r²SCAN gives Ni4Cu in I4/m an elastic constant (C16) of -37.7 GPa.
r²SCAN predicts that yttrium polyphosphate (YP3O9) in P21/m, #11 has an elastic constant (C11) of 129 GPa, an elastic constant (C12) of 16.2 GPa, an elastic constant (C13) of 14.5 GPa, an elastic constant (C22) of 143 GPa, an elastic constant (C23) of 57.8 GPa and an elastic constant (C33) of 82.8 GPa.
r²SCAN predicts that intermetallic Sc3Mg3PdAu2 in P-62m, #189 has an elastic constant (C11) of 105 GPa, an elastic constant (C12) of 75.9 GPa, an elastic constant (C13) of 81.8 GPa, an elastic constant (C33) of 89.1 GPa and an elastic constant (C44) of 40.6 GPa.
r²SCAN+rVV10 gives C15H15Br2Cu2N3O3 in P-1, #2 an elastic constant (C11) of 22.3 GPa, an elastic constant (C12) of 7.6 GPa, an elastic constant (C13) of 6.8 GPa, an elastic constant (C22) of 42.3 GPa, an elastic constant (C23) of 13.0 GPa and an elastic constant (C33) of 36.1 GPa.
r²SCAN predicts that yttrium digermanate (Y2Ge2O7) in C2/m, #12 has an elastic constant (C46) of 21.7 GPa.
r²SCAN predicts that cesium tetradecahydrononaborate (CsB9H14) in P-1, #2 has an elastic constant (C11) of 12.7 GPa, an elastic constant (C12) of 6.1 GPa, an elastic constant (C13) of 3.5 GPa, an elastic constant (C22) of 16.4 GPa, an elastic constant (C23) of 10.1 GPa and an elastic constant (C33) of 16.9 GPa.
r²SCAN predicts that C4 Mn17 Si2 in P21/m, #11 has an elastic constant (C11) of 272 GPa, an elastic constant (C12) of 60.6 GPa, an elastic constant (C13) of 52.4 GPa, an elastic constant (C22) of 187 GPa, an elastic constant (C23) of 71.4 GPa and an elastic constant (C33) of 229 GPa.
r²SCAN gives the hafnium zirconium nitride Hf5ZrN4 in C2/m, #12 an elastic constant (C11) of 361 GPa, an elastic constant (C12) of 131 GPa, an elastic constant (C13) of 166 GPa, an elastic constant (C22) of 397 GPa, an elastic constant (C23) of 105 GPa and an elastic constant (C33) of 347 GPa.
r²SCAN+rVV10 gives C3H5N2NaO4S in P21/c, #14 an elastic constant (C44) of 20.4 GPa, an elastic constant (C55) of 9.3 GPa, an elastic constant (C66) of 15.1 GPa, an elastic constant (C15) of -1.8 GPa, an elastic constant (C25) of -3.4 GPa and an elastic constant (C35) of -1.0 GPa.
r²SCAN predicts that the silver hafnium sulfide Ag2HfS3 in Cmce, #64 has an elastic constant (C44) of 11.6 GPa, an elastic constant (C55) of 17.4 GPa and an elastic constant (C66) of 30.3 GPa.
r²SCAN gives the nickel indium selenide Ni8In2Se in P4/mmm, #123 an elastic constant (C11) of 232 GPa, an elastic constant (C12) of 140 GPa, an elastic constant (C13) of 138 GPa, an elastic constant (C33) of 229 GPa, an elastic constant (C44) of 83.3 GPa and an elastic constant (C66) of 84.9 GPa.
r²SCAN predicts that the calcium copper zinc germanide Ca2Cu3ZnGe4 in P-4m2, #115 has an elastic constant (C11) of 130 GPa, an elastic constant (C12) of 44.3 GPa, an elastic constant (C13) of 67.8 GPa, an elastic constant (C33) of 138 GPa, an elastic constant (C44) of 35.9 GPa and an elastic constant (C66) of 38.5 GPa.
r²SCAN predicts that the yttrium scandium oxide Y3ScO6 in R-3, #148 has an elastic constant (C11) of 266 GPa, an elastic constant (C12) of 95.7 GPa, an elastic constant (C13) of 119 GPa, an elastic constant (C33) of 207 GPa, an elastic constant (C44) of 65.4 GPa and an elastic constant (C14) of -3.4 GPa.
r²SCAN+rVV10 gives La3 S2 Se1 in P-3m1, #164 an elastic constant (C11) of 135 GPa, an elastic constant (C12) of 46.8 GPa, an elastic constant (C13) of 68.5 GPa, an elastic constant (C33) of 112 GPa, an elastic constant (C44) of 67.0 GPa and an elastic constant (C14) of 32.4 GPa.
r²SCAN predicts that the calcium zinc oxide Ca6Zn2O in P21/c, #14 has an elastic constant (C44) of 25.1 GPa, an elastic constant (C55) of 17.9 GPa, an elastic constant (C66) of 12.2 GPa, an elastic constant (C15) of -0.6 GPa, an elastic constant (C25) of -5.6 GPa and an elastic constant (C35) of 1.4 GPa.
r²SCAN+rVV10 predicts that Tb6IrI10 in P-1 has an elastic constant (C44) of 12.9 GPa, an elastic constant (C55) of 13.3 GPa, an elastic constant (C66) of 13.6 GPa, an elastic constant (C14) of 0.1 GPa, an elastic constant (C15) of 0.2 GPa and an elastic constant (C16) of -0.6 GPa.
r²SCAN+rVV10 gives the protactinium bromide PaBr11 in P-1, #2 an elastic constant (C44) of 3.6 GPa, an elastic constant (C55) of 8.8 GPa, an elastic constant (C66) of 7.0 GPa, an elastic constant (C14) of -1.3 GPa, an elastic constant (C15) of -1.8 GPa and an elastic constant (C16) of -3.6 GPa.
r²SCAN+rVV10 gives the yttrium tin selenide Y5SnSe5 in C2/m, #12 an elastic constant (C46) of -0.8 GPa.
r²SCAN predicts that Ba2CaMnN4 in Pbca has an elastic constant (C44) of 27.2 GPa, an elastic constant (C55) of 0.0 GPa and an elastic constant (C66) of 37.5 GPa.
r²SCAN+U predicts that the zinc vanadium oxide ZnV3O7 in P-1, #2 has an elastic constant (C45) of -9.3 GPa, an elastic constant (C46) of -3.4 GPa and an elastic constant (C56) of 6.0 GPa.
r²SCAN+rVV10 predicts that F1 In1 N1 in C2/m, #12 (remark: elastically unstable) has an elastic constant (C11) of 17.6 GPa, an elastic constant (C12) of 12.3 GPa, an elastic constant (C13) of 0.4 GPa, an elastic constant (C22) of 23.8 GPa, an elastic constant (C23) of 4.4 GPa and an elastic constant (C33) of 12.8 GPa.
r²SCAN predicts that Ru2MnAl in P4/mmm has an elastic constant (C11) of 409 GPa, an elastic constant (C12) of 90.9 GPa, an elastic constant (C13) of 151 GPa, an elastic constant (C33) of 339 GPa, an elastic constant (C44) of 158 GPa and an elastic constant (C66) of 103 GPa.
r²SCAN predicts that B1 Cs1 O11 P2 Zn4 in P21/m, #11 has an elastic constant (C44) of 5.0 GPa, an elastic constant (C55) of 11.2 GPa, an elastic constant (C66) of 33.8 GPa, an elastic constant (C15) of 8.1 GPa, an elastic constant (C25) of 10.5 GPa and an elastic constant (C35) of 11.1 GPa.
r²SCAN gives intermetallic Hf2In in I4/mmm, #139 an elastic constant (C11) of 198 GPa, an elastic constant (C12) of 17.7 GPa, an elastic constant (C13) of 69.6 GPa, an elastic constant (C33) of 171 GPa, an elastic constant (C44) of 67.4 GPa and an elastic constant (C66) of -0.4 GPa.